Q: What does r²SCAN give for Ce3Au6Sn5 (Pmmn)?
A: The average Bader charge of Ce is 1.56 e, the average Bader charge of Au is -0.91 e and the average Bader charge of Sn is 0.16 e.

Task: estimate the r2SCAN+rVV10 result for KAg2HfCl8 (P-1).
Answer: average Bader charge of K 0.88 e, average Bader charge of Ag 0.71 e, average Bader charge of Hf 2.49 e and average Bader charge of Cl -0.60 e